Computed values

## Au4CuGa3Y2 (space group #115)
DFT-r2SCAN results
number of 4s electrons per gallium atom in filled states: 1.3
gallium 4s band centre (filled states only, Fermi level at zero): -6.94 eV
number of 4p electrons per gallium atom in filled states: 2.6
gallium 4p band centre (filled states only, Fermi level at zero): -3.28 eV

## AsPd12Sn3 (space group #123)
DFT-r2SCAN results
number of 4d electrons per palladium atom in filled states: 9.3
palladium 4d band centre (filled states only, Fermi level at zero): -3.01 eV
number of 5s electrons per tin atom in filled states: 1.4
tin 5s band centre (filled states only, Fermi level at zero): -7.86 eV
number of 5p electrons per tin atom in filled states: 2.4
tin 5p band centre (filled states only, Fermi level at zero): -4.53 eV